First-principles data

tetragonal As1 Ni1 Pt1 (P4/nmm, tetragonal) by PBEsol => ρ 12.99 g/cm³, avg. NN distance r_NN 2.407 angstrom, a-axis length 3.738 angstrom, length of lattice vector c 6.016 angstrom, mean bond length between the Pt site and its 13 nearest neighbours 2.873 angstrom